First-principles data

r2SCAN+D3(BJ) run on In3Se2S (space group P3m1), As substituting for Se (site 1 of 4), 1 in 12 (remark: doubtful) finished: net spin moment of the cell = 0.334 μB, largest spin moment on one atom = 0.080 μB
r2SCAN+rVV10 run on In3GaAl3N7 (space group Cm), neutral N interstitial, 42-atom cell finished: net spin moment of the cell = 1 μB, largest spin moment on one atom = 0.246 μB
DFT-PBEsol run on triclinic Li3VOF5 (space group P1, no. 1), neutral Vac_{F} (site 3 of 5), 30-atom host supercell finished: net spin moment of the cell = 4 μB, largest spin moment on one atom = 1.181 μB
vdW-DF2 run on ZrS3, Cl substituting for S (3-fold site) in a sheet, 8.33% Cl (remark: doubtful) finished: net spin moment of the cell = 0.200 μB, largest spin moment on one atom = 0.076 μB
WC run on cubic KTaO3, Li_{Ta}, site fraction 1/8 finished: net spin moment of the cell = 3.993 μB, largest spin moment on one atom = 0.391 μB
DFT-PBEsol run on monoclinic Ba4AsSe2Cl (space group P2/m, no. 10), Si_{As}, site fraction 1/4 (remark: doubtful: the moment doesn't fit the electron count, so bands are partly filled on this k-mesh) finished: net spin moment of the cell = 0.778 μB, largest spin moment on one atom = 0.415 μB
DFT (LDA) run on HgCN2 (space group P21/c), As substituting for C, 1 in 8 finished: net spin moment of the cell = 0.992 μB, largest spin moment on one atom = 0.134 μB
DFT-r2SCAN run on monoclinic Cu2ZnSnO4 (space group C2/m, no. 12), neutral V_{Sn}, 32-atom host supercell (remark: doubtful) finished: net spin moment of the cell = 4 μB
DFT-r2SCAN run on Tl2PbHfS4 (space group C2/c), neutral Hf-on-Pb antisite, 32-atom cell (remark: doubtful: the moment doesn't fit the electron count, so bands are partly filled on this k-mesh) finished: net spin moment of the cell = 1.339 μB, largest spin moment on one atom = 0.300 μB
TASK run on Ni2Mo3O8 (space group P63mc), Bi substituting for Ni (6-fold site), 1 in 4 finished: net spin moment of the cell = 4.995 μB
vdW-DF2 run on β-Al2TiO5 (space group Cmcm, no. 63), Zn_{Ti}, site fraction 1/6 (remark: doubtful: the moment doesn't fit the electron count, so bands are partly filled on this k-mesh) finished: net spin moment of the cell = 0.888 μB, largest spin moment on one atom = 0.142 μB
DFT-PBEsol run on cubic ZrRuIrAl (space group F-43m, no. 216), Co_{Ru}, site fraction 1/8 (remark: doubtful) finished: net spin moment of the cell = 0.481 μB, largest spin moment on one atom = 0.522 μB